Simulation summary

rev-vdW-DF2 run on scission of HCO* into CO* and H* on γ-TiAl(110) terminated by Al (remark: this method missed its lab check) finished: activation barrier from the adsorbed reactant = 0.55 eV
CCSD(T)//ωB97X-D3(BJ) run on gas-phase DEA channel GaF(OH) + e⁻ → GaF + OH⁻ (remark: not checked against measurements) finished: thermochemical threshold energy at 0 K = 0.13 eV